CaFeSi2 (space group Cmcm, orthorhombic), at 2.5 GPa; r2SCAN; density of states within about 0.2 eV of the Fermi energy 0.597 states/eV per atom; max. atomic spin moment ms 1.696 μ_B
CaCu5As4 (space group P-3m1, trigonal); r2SCAN; density of states within about 0.2 eV of the Fermi energy 0.450 states/eV per atom
Ti2Al (space group Cmcm, orthorhombic); MS-PBEl; density of states within about 0.2 eV of the Fermi energy 0.856 states/eV per atom
PdCrS4 (space group P2/m); PBEsol+SOC; density of states within about 0.2 eV of the Fermi energy 0.456 states/eV per atom; max. atomic spin moment ms 2.511 μ_B; largest single-atom μ_orb (magnitude) 0.024 μ_B
CrPt4CoP (space group P4/mmm, tetragonal), keeping the CrPt4PdP lattice; r2SCAN; density of states within about 0.2 eV of the Fermi energy 0.612 states/eV per atom; spin polarization near the Fermi level 51.27 %; max. atomic spin moment ms 3.142 μ_B
delta-SnAu (space group P63/mmc, hexagonal); HSE06; density of states within about 0.2 eV of the Fermi energy 0.293 states/eV per atom; average vF 13.11 10⁵ m/s
AuGeSb (space group F-43m, cubic); MS2; density of states within about 0.2 eV of the Fermi energy 0.255 states/eV per atom; average vF 7.708 10⁵ m/s
HfIr (space group P4/mmm); mBEEF; density of states within about 0.2 eV of the Fermi energy 0.696 states/eV per atom; average vF 5.462 10⁵ m/s
Co3CuAl4 (space group P2/m, monoclinic), under uniaxial strain of +3.6% in the [001] direction; LDA; density of states within about 0.2 eV of the Fermi energy 0.536 states/eV per atom
HfFeBC (space group P4/nmm, tetragonal); LDA (remark: not the ground state); density of states within about 0.2 eV of the Fermi energy 0.383 states/eV per atom; spin polarization near the Fermi level -36.33 %; max. atomic spin moment ms 1.243 μ_B
Co2Au2GaSb (space group P-6m2, hexagonal); MS1; density of states within about 0.2 eV of the Fermi energy 0.734 states/eV per atom
Ni3Cu (space group Pmmn, orthorhombic); LDA; density of states within about 0.2 eV of the Fermi energy 1.542 states/eV per atom; spin polarization near the Fermi level -66.63 %; max. atomic spin moment ms 0.470 μ_B